First-principles data

* NaIn2AcBr6 in R3: r²SCAN+rVV10 electron mass (in the ab plane) 2.8 m_e, electron mass (along c) 0.83 m_e
* teepleite (BClH4Na2O4): r2SCAN elastic constant (C11) 64.3 GPa, elastic constant (C12) 20.7 GPa, elastic constant (C13) 24.9 GPa, elastic constant (C33) 64.1 GPa, elastic constant (C44) 26.7 GPa, elastic constant (C66) 20.2 GPa
* C16H12F6N2O2Pd in P-1: r²SCAN+rVV10 mean Bader charge (N) -1.24 e, mean Bader charge (H) 0.07 e, mean Bader charge (Pd) 0.92 e, mean Bader charge (C) 0.44 e, mean Bader charge (O) -1.14 e, mean Bader charge (F) -0.68 e
* Mn2NiO6Tl2 in No. 148: r²SCAN+U+rVV10 hole mass (in the ab plane) 0.37 m_e, hole mass (along c) 0.52 m_e
* Cu4Se4Zr in No. 121: r2SCAN r2SCAN gap without the coupling 1.64 eV
* AlGeLiS4 in No. 82: r2SCAN mean Bader basin volume (Li) 3.8 Å³, mean Bader basin volume (Al) 5.3 Å³, mean Bader basin volume (Ge) 12.9 Å³, mean Bader basin volume (S) 32.1 Å³
* Mo2P7Sr5 in No. 2: r²SCAN+rVV10 shifted to the HSE06 gap refractive index at long wavelengths 3.36, electronic permittivity 11.3, refractive index at 589 nm 3.39, birefringence at long wavelengths 0.264, birefringence at 589 nm 0.443, onset of direct absorption at 1 per μm 1.09 eV
* AlLa2Pt3Sn4 in No. 115: r2SCAN permittivity at 633 nm (ε1) 3.7, permittivity at 633 nm (ε2) 19
* K2C3O3N3H in No. 63: r2SCAN electron density of states mass 6.2 m_e, effective density of conduction states at 300 K 3.8e+20 per cm³, distance to the next conduction band 0.22 eV, hole mass 9.5 m_e, hole density of states mass 11 m_e, effective density of valence states at 300 K 9.8e+20 per cm³
* C19H14O4 in No. 2: r²SCAN+rVV10 energy above hull 253 meV/atom, cohesive energy 5.30 eV/atom, density 1.49 g/cm³
* C22H30N4O2 in No. 2: HSE06 calculated band gap 2.44 eV
* NbIr in P21/m: r2SCAN wavelength (dip in reflectance) 610 nm, reflectance (dip in reflectance) 53 %